Calculated properties

The (11-20) surface of Cs2PtC2 [P-3m1] (11.5 Å film) was studied in PW91, where its electron affinity equals 1.3 eV. A two-dimensional crystal of rhombohedral BiSbSe2Te [R3m] (1 layer) was studied in LDA (remark: doubtful), where its electron affinity equals 4.7 eV. Within rev-vdW-DF2, the monoclinic Ge3SSeTe (010) surface [Cm] (4.0 Å film) is found to have an electron affinity of 4.3 eV. A slab model of the (010) surface of K2Au2GeSe4 (about 10 Å thick (on the ordered crystal's own axes), with Te for the outermost Se) was studied in r²SCAN, where its electron affinity equals 3.7 eV. A slab model of the (100) surface of SiO2 (about 8 Å thick) was studied in HSE06@PBE, where its electron affinity equals 3.5 eV. Within PBEsol, the (11-20) surface of InGaSbAs [P3m1] (8.7 Å film) is found to have an electron affinity of 4.0 eV. Within PBEsol, the rhombohedral In2GaAl2P5 (11-20) surface [R3m] (6.0 Å film) is found to have an electron affinity of 4.9 eV. Within LDA, a two-dimensional crystal of MoSSe is found to have an electron affinity of 4.2 eV. Within PBE, the (110) surface of chalcopyrite CuGaS2 [I-42d] (5.6 Å film) is found to have an electron affinity of 4.4 eV. Within r²SCAN, a two-dimensional crystal of rhombohedral Sb2Te3 [R-3m] (3 layers) is found to have an electron affinity of 4.3 eV. Within r²SCAN+D3(BJ), the zinc blende AlN (110) surface (6.2 Å film) is found to have an electron affinity of 2.9 eV. Measurements on AlN (phase not stated) find an electron affinity of 1.9 eV (clean surface, approximate). Within HSE06, a two-dimensional crystal of AgP2BiSe6 (remark: doubtful) is found to have an electron affinity of 4.0 eV. the orthorhombic Li2AgAlN2 (100) surface [Pmn21] (4.8 Å film) was studied in PBE (remark: doubtful: the cells may differ in a second way, such as a distortion that only some of them made, so their differences needn't come from the stated change), where its electron affinity equals 2.9 eV. The (001) surface of RuTe2 [Pa-3] (6.5 Å film) was studied in PBE0@PBE, where its electron affinity equals 4.1 eV. Within LDA, a sheet of NbS2Br2 [P-1] (1 layer) is found to have an electron affinity of 4.1 eV. Within PBEsol+D3, a two-dimensional crystal of rhombohedral PbCdTe2 [R3m] (1 layer) (remark: doubtful) is found to have an electron affinity of 4.2 eV. Within PBEsol+D3(BJ), the orthorhombic Cd2ZnS2Se (100) surface [Imm2] (4.1 Å film) is found to have an electron affinity of 3.7 eV. Within SCAN, a two-dimensional crystal of Pb4S3O is found to have an electron affinity of 3.0 eV. Within PBE, the (001) surface of HfTiO4 [P2/c] (5.0 Å film) is found to have an electron affinity of 3.2 eV. the tetragonal Al5P4As (100) surface [I-4] (13.1 Å film) was studied in PBE+D3(BJ), where its electron affinity equals 4.7 eV. Within HSEsol, the rhombohedral CuYOS (11-20) surface [R3m] (11.4 Å film) is found to have an electron affinity of 2.1 eV. Within PBEsol, the (001) surface of HfOS [P213] (11.3 Å film) is found to have an electron affinity of 3.0 eV. the orthorhombic Ca3In2As4 (001) surface [Pnnm] (8.7 Å film) was studied in HSE06@PBE, where its electron affinity equals 3.4 eV. Within rev-vdW-DF2, a two-dimensional crystal of rhombohedral GeBiSbTe4 [R3m] (1 layer) (remark: doubtful) is found to have an electron affinity of 4.5 eV.